CaHfTeO6 (space group #163)
functional: r²SCAN with spin–orbit coupling
r²SCAN bandgap including SOC: 3.84 eV

C8H4O8Pb2 (space group #2)
functional: r²SCAN with spin–orbit coupling
r²SCAN bandgap including SOC: 3.83 eV